compound	space group	case	method	remark	result
TaC (tantalum monocarbide)	Fm-3m	point defect V_Ta×, element-rich limits at μ_i = μ_i(pure element) or where a vacancy formation energy reaches zero, other compounds neglected	RPBE on r2SCAN geometries	not checked against measurements	defect formation energy (Ta-rich) 2.48 eV; defect formation energy (C-rich) 2.07 eV
gaseous HfH	-	name: hafnium monohydride	ωB97M-V//ωB97X-D3(BJ)	-	Hf 5d contribution to the orbital occupied by the extra electron at the optimized anion geometry 94 %; portion of the geometry-optimised anion's extra-electron orbital falling outside the shells occupied in the free atoms 6 %; root-mean-square (RMS) radius of the orbital occupied by the extra electron in the geometry-optimized anion 1.7 angstrom